{"formula": "NiTa2O6", "sg": "P42/mnm", "case": "Co substituting for Ni, 1 in 4", "xc": "HSE06", "remark": "doubtful: it includes the strain energy of another functional's geometry", "substitution energy E_sub [eV]": -0.25}
{"formula": "Ti4Rh3Co", "sg": "P4/mmm", "case": "V substituting for Ti (13-fold site), 1 in 16", "xc": "r2SCAN+rVV10", "density of states within about 0.4 eV of the Fermi energy [states/eV per atom]": 0.852, "spin polarization near the Fermi level [%]": 11.08, "largest atomic spin magnetic moment [Bohr magnetons]": 1.623}
{"formula": "Ca3Cu7Mg2", "sg": "R-3m", "xc": "MACE-MPA-0 (machine-learned potential)", "formation energy from the elements [eV per atom]": -0.10}
{"formula": "Ba1 Po4 Sr3", "sg": "No. 221", "xc": "r2SCAN", "average volume per atom [Å³/atom]": 42.0}
{"formula": "S3 Se4 Sn4 Te1", "sg": "No. 6", "case": "neutral point defect V_{Sn} (next to 4 S and 2 Se), 24-atom supercell", "xc": "r2SCAN+D3(BJ)", "average nearest-neighbor outward relaxation at the defect site [Å]": 0.116, "maximum displacement of a host atom from its unrelaxed position [Å]": 1.451}
{"formula": "Ni1 Ti1 Zr2 (110)", "sg": "No. 99", "case": "6.5-Å-thick slab", "xc": "r2SCAN", "workfunction [eV]": 3.71}
{"formula": "F1 Mg2 N1", "sg": "No. 227", "xc": "PBEsol", "formation energy from the elements [eV per atom]": -1.74}
{"formula": "Mo2WPt6Cu3", "sg": "Cmmm", "xc": "r2SCAN+rVV10", "average volume per atom [Å³/atom]": 14.2}
{"formula": "Ga6Al2N7P", "sg": "P3m1", "case": "neutral N vacancy (site 4 of 7), 48-atom cell", "xc": "HISS", "density of states within about 0.4 eV of the Fermi energy [states/eV per atom]": 0.066}
{"formula": "orthorhombic SrZrO3", "sg": "No. 62", "case": "point defect Ta_{Zr}, 1-in-8 replacement", "xc": "PBEsol", "remark": "doubtful", "net magnetic moment of the simulation cell (spin only) [Bohr magnetons]": 0.253, "largest atomic spin magnetic moment [Bohr magnetons]": 0.042}
{"formula": "Co3NiAu2Cu2N2", "sg": "Fmmm", "xc": "r2SCAN", "net magnetization [μB/atom]": 0.49}
{"formula": "ScV2B6", "sg": "P6/mmm", "case": "(10-10) surface, 18.1 Å film", "xc": "r2SCAN", "E_surf [J/m2]": 4.04}
{"formula": "La3 Sb1", "sg": "No. 221", "case": "neutral point defect Sb_{i}, 32-atom simulation cell, Sb-rich chemical potentials", "xc": "PBEsol", "remark": "doubtful: the cell, or its vacuum, may be too small for this result", "defect formation energy [eV]": 1.32}
{"formula": "L21 ScNi2Ga (110)", "case": "10.5-Å-thick slab", "xc": "HSE06", "computed energy band gap [eV]": 0.00}
{"formula": "C2 Ca2 Ni1", "sg": "No. 164", "xc": "PET-OMat-S (machine-learned potential)", "bulk modulus B0 [GPa]": 75}
{"formula": "Cd1 S2 Te3 Zn4", "sg": "No. 160", "xc": "r2SCAN", "effective mass of electrons [m₀]": 0.16}
{"formula": "As1 Ni1 Zn1", "sg": "No. 216", "case": "neutral point defect Ni_{As}, 24-atom supercell", "xc": "LAK", "density of states within about 0.4 eV of the Fermi energy [states/eV per atom]": 0.496}
{"formula": "Al1 Ga1 S3", "sg": "No. 161", "xc": "PET-OMat-S (machine-learned potential)", "c44 [GPa]": 27.86, "largest normal-mode wavenumber at the simulation cell's Brillouin-zone center [cm⁻¹]": 369.3, "polycrystalline Poisson's ratio ν (Hill average)": 0.315, "polycrystalline longitudinal elastic wave velocity vl [km s⁻¹]": 6.282, "transverse sound velocity vt of the polycrystalline aggregate [km s⁻¹]": 3.264, "elastic-constant Debye temperature TD [K]": 414.1}
{"formula": "PdCuAl2", "sg": "Fm-3m", "xc": "LDA", "remark": "doubtful: it includes the strain energy of another functional's geometry", "formation energy from the elements [eV per atom]": -0.57}
{"formula": "CoNiSi4", "sg": "Pmmn", "case": "Al substituting for Co, 1 in 4", "xc": "WC", "density of states within about 0.4 eV of the Fermi energy [states/eV per atom]": 0.321}
{"formula": "C2 Co1 Nb1", "sg": "No. 123", "xc": "WC", "density of states within about 0.4 eV of the Fermi energy [states/eV per atom]": 0.579, "formation energy referenced to the Fm-3m phases of NbC and CoC [meV atom⁻¹]": 186.1}
{"formula": "Mg2 Pd1 Sc1", "sg": "No. 63", "case": "point defect Ti_{Sc}, 1-in-6 replacement", "xc": "AM05", "remark": "doubtful: it includes the strain energy of another functional's geometry", "substitution energy E_sub [eV]": 1.09}
{"formula": "Fe2 Ni6 Pd1", "case": "slab cut parallel to the (001) plane, around 7 Å in thickness, indices relative to the ordered structure's axes", "xc": "PBEsol", "length of lattice vector a [Å]": 3.535, "lattice parameter b [Å]": 7.920, "average nearest-neighbour interatomic distance [Å]": 2.395, "thickness t measured between outermost atomic centres [Å]": 6.130}
{"formula": "Ag1 Er1 Si1", "sg": "No. 189", "xc": "PBEsol", "net magnetization [μB/atom]": 0.90}